Calculated properties

compound, space group, case, method, remark, result
ordered PdGe₀.₂₅Si₀.₇₅, "R3, #146", -, DFT-PBE, doubtful: it includes the strain energy of another functional's geometry, energy of formation -0.34 eV/atom
Cd4S2SeTe, Pm, -, r2SCAN+rVV10, -, energy of formation -0.58 eV/atom
ordered Ti₀.₅Zr₀.₅Mo₂, "F4̄3m, #216", at 10 gigapascals, PET-MAD-S 1.6 (machine-learned potential), -, volume 16.6 Å³/atom
In₃Sc₂YN₆, "Cm, #8", -, DFT-r2SCAN, doubtful: it includes the strain energy of another functional's geometry, energy of formation -0.98 eV/atom
Co₂Fe₂N, "P4/mmm, #123", at 2.5 gigapascals, vdW-DF-C09, -, density of states within about 0.2 eV of the Fermi level 0.936 states/eV per atom; spin polarisation near the Fermi level -36.32 %; largest spin moment on one atom 2.284 μB
VZrHfN₃, "P3m1, #156", "+2.25% shear, axes [112̄0] and [0001]", DFT (LDA), doubtful, theoretical band gap 0.00 eV
sodium hexafluoroarsenate(V), "Fm3̄m, #225", -, DFT-PBEsol, doubtful, lowest optical phonon at the zone centre (negative if imaginary) -33.09 cm⁻¹
Sc₂O₂Se, "I4/mmm, #139", -, MACE-MPA-0 (machine-learned potential), -, shear modulus (Hill average) 30.02 GPa; Young's modulus (Hill average) 80.58 GPa; elastic constant C11 213.2 GPa; elastic constant C12 47.02 GPa; elastic constant C13 29.45 GPa; elastic constant C33 144.8 GPa